Computed values

hydroxylated monoclinic HfO$_2$($\bar{1}$11) with 2.3×10¹⁴ cm⁻² terminal and 2.3×10¹⁴ cm⁻² bridging OH groups, reaction O-H* + Hf(OtBu)4 → O-Hf(OtBu)3* + tBuOH (first ligand exchange), periodic surface cell, 1.31 nm² | ωB97M-V//r2SCAN+rVV10 (remark: r2SCAN+rVV10 missed its lab check on barriers; a higher saddle may lie on the way; crowded by its periodic images) | activation barrier from the adsorbed state: 1.29 eV | transition-state energy relative to the separated reactants: -2.47 eV | activation energy of the reverse reaction starting from the adsorbed products: 0.50 eV